{"formula": "AgCuSb", "sg": "F-43m", "case": "-1.5% biaxial strain in the (001) plane", "xc": "DFT (LDA)", "near-Fermi-level density of states (DOS, window half-width ≈ 0.2 eV) [states/eV per atom]": 0.340, "Fermi velocity averaged over the Fermi surface [10⁵ m/s]": 9.811}
{"formula": "GaW2C", "sg": "#160", "case": "+2.4% biaxial strain in the (0001) plane", "xc": "DFT-HSE06", "near-Fermi-level density of states (DOS, window half-width ≈ 0.2 eV) [states/eV per atom]": 0.438, "Fermi velocity averaged over the Fermi surface [10⁵ m/s]": 6.238, "average of the two in-plane principal stresses (tension taken as positive) [GPa]": 6.891}
{"formula": "Ca3MgCu2", "sg": "P4/mmm", "case": "-1% biaxial strain in the (100) plane", "xc": "BEEF-vdW", "near-Fermi-level density of states (DOS, window half-width ≈ 0.2 eV) [states/eV per atom]": 0.863, "E(ε) − E(0) [meV atom⁻¹]": 0.693, "average of the two in-plane principal stresses (tension taken as positive) [GPa]": -0.492}
{"formula": "MoSi2-type PdTi2", "sg": "#139", "case": "+1.5% biaxial strain in the (110) plane, other dimensions held", "xc": "WC", "near-Fermi-level density of states (DOS, window half-width ≈ 0.2 eV) [states/eV per atom]": 0.677, "Fermi velocity averaged over the Fermi surface [10⁵ m/s]": 3.889}
{"formula": "Zn2Ag2MgSr", "sg": "#164", "xc": "HSE03", "near-Fermi-level density of states (DOS, window half-width ≈ 0.2 eV) [states/eV per atom]": 0.367}
{"formula": "Mg2Sc6NO", "sg": "Fm-3m", "xc": "DFT (LDA)", "remark": "doubtful: the average over energy may be far from the value at the Fermi level itself, and can even change the other way", "near-Fermi-level density of states (DOS, window half-width ≈ 0.2 eV) [states/eV per atom]": 0.880}
{"formula": "Cu4RhNb", "sg": "#216", "case": "at 9 GPa", "xc": "DFT-HSE06", "near-Fermi-level density of states (DOS, window half-width ≈ 0.2 eV) [states/eV per atom]": 0.151}
{"formula": "CaZn2Si2", "sg": "I4/mmm", "xc": "DFT (LDA)", "near-Fermi-level density of states (DOS, window half-width ≈ 0.2 eV) [states/eV per atom]": 0.203}